La2TaNbO8 (C2) was studied in B3LYP, where its theoretical Eg (direct) equals 5.846 eV. Within DFT-PBEsol, Sc3GaN4 (R-3m) (+2.25% strain along the [11-20] axis, no transverse cell relaxation) is found to have a theoretical Eg (direct) of 1.062 eV. Within HSE06@PBE, CsGaTe2 (C2/c) (-2% biaxial strain in the (010) plane) is found to have a theoretical Eg (direct) of 2.237 eV. MgCdZn4O6 (Cm) (shear strain of +5.4% between the [001] and [010] directions) was studied in DFT-PBEsol, where its theoretical Eg (direct) equals 0.697 eV. Si2CN4 (Aea2) (ε_biax = +1.2% in the (001) plane) was studied in GFN1-xTB (tight binding), where its theoretical Eg (direct) equals 3.944 eV. AlIn3N4 (P-43m) was studied in DFT-HSE06, where its theoretical Eg (direct) equals 1.507 eV. Within DFT-PBEsol, CsGeI2Br (Pmmm) (ε_biax = +1.6% in the (001) plane) is found to have a theoretical Eg (direct) of 1.702 eV. MgCdSe2 (P3m1) was studied in HSE06@PBE, where its theoretical Eg (direct) equals 2.337 eV.